[PBE] NpZn2Si2 (I4/mmm): net spin moment = 0.00 μB per atom
[r2SCAN] cubic PdMnAs (F-43m, cubic): net spin moment = 1.39 μB per atom
[PBE] tetragonal MnCa2AsCl3 (P4/mmm, tetragonal): net spin moment = 0.00 μB per atom
[PBE] monoclinic Co5Y4 (C2/m, monoclinic): net spin moment = 0.00 μB per atom
[r2SCAN] hexagonal Bi4V3CsSe (P6/mmm, hexagonal) (remark: the magnetic order is undecided): net spin moment = 0.14 μB per atom
[r2SCAN] tetragonal AuRh5Sc2B2 (P4/mmm, tetragonal): net spin moment = 0.00 μB per atom
[PBE] tetragonal OsScSr2O6 (I4/m, tetragonal): net spin moment = 0.00 μB per atom
[r2SCAN] hexagonal PdCo5 (P-62m, hexagonal): net spin moment = 1.57 μB per atom
[r2SCAN+U] monoclinic CoKO2 (P2_1, monoclinic): net spin moment = 0.00 μB per atom
[r2SCAN] tetragonal Be2BaP2 (I4/mmm, tetragonal): net spin moment = 0.00 μB per atom
[r2SCAN] RbNbO3 (Pm-3m): net spin moment = 0.00 μB per atom
[PBE] cubic Ta4YSe4S4 (F-43m, cubic): net spin moment = 0.00 μB per atom